Computed values

r2SCAN on r2SCAN+rVV10 geometries gives a C atom (in C7H6O; bonded to H, O and C, and to Si of the surface) of reacted benzaldehyde (inserted into a surface Si-Si bond) on Cl-terminated Si(100)-(2×1) (one Cl per dimer atom) (coverage = 0.85/nm2) (remark: other products may be lower) a Bader charge of C (ground state) of -0.14 e, a Bader charge of C (with the core hole, counting its charge) of -0.88 e and an adsorbate's gain of Bader electrons with the core hole (which overstates the charge transfer) of 0.36.
r2SCAN on r2SCAN+rVV10 geometries gives a C atom (in C6H6N; bonded to H and 2 C, and to Mo of the surface; C-C 1.43 to 1.45 Å, C-surface Mo 2.39 Å) of the adsorbed product of the step aniline → NHPh* + H* (aniline dissociates at a bond to H) on bare Mo(110) (coverage 0.89 per nm²) (remark: the product may have lower forms) a Bader charge of C (ground state) of -0.24 e, a Bader charge of C (with the core hole, counting its charge) of -1.26 e and an adsorbate's gain of Bader electrons with the core hole (which overstates the charge transfer) of 0.83.